vdW-DF-cx run on rhombohedral ordered Mg₀.₂₅Cd₀.₅Zn₀.₂₅Te (space group #160), -2.25% biaxial strain in the (0001) plane finished: calculated direct gap E_g,dir = 0.943 eV
HSE06+D3 run on monoclinic ScSb₃Se₄TeS (space group #6), at 1.5 GPa finished: calculated direct gap E_g,dir = 0.886 eV
r²SCAN run on tin disulfide (SnS₂), two-dimensional crystal, +3% biaxial strain in its plane finished: calculated direct gap E_g,dir = 2.168 eV
GW (G₀W₀@HSE06) run on rhombohedral Mg₂ScVO₆ (space group #146) finished: calculated direct gap E_g,dir = 4.678 eV